DFT results

We ran OFR2 on a neutral Cu antisite on the Mg site (12-fold site) in Cu1 Mg2 Sc1 [P4mm, No. 99] (32-atom cell) and found that its average DOS within approximately ±0.4 eV of the Fermi level is 0.596 states/eV per atom.